First-principles data

Q: What does SOGGA give for Sc2NbVO7 (space group Cm) (remark: doubtful: the cell and its end members may not have kept one structure)?
A: The mixing enthalpy with respect to C2/m Sc2V2O7 and C2/m Sc2Nb2O7 is -17.15 meV atom⁻¹.